First-principles data

At the DFT (LDA) level, CuAu-type BiLi (110) (t_film = 14.2 Å) shows a vacuum work function of 3.91 eV.
At the DFT-PBEsol level, the (100) surface of TiSi (Cmmm) (9.0 Å film) shows a vacuum work function of 3.92 eV.
Experimentally, PtSi (Pnma) has a work function of 5.4 eV (approximate mid-value of reported values). According to DFT-PBEsol, orthorhombic PtSi (100) (Pnma) (t_film = 11.2 Å) has a vacuum work function of 5.05 eV.
According to PW91, CuLaOSb (100) (P4/nmm) (t_film = 4.1 Å) has a vacuum work function of 4.22 eV.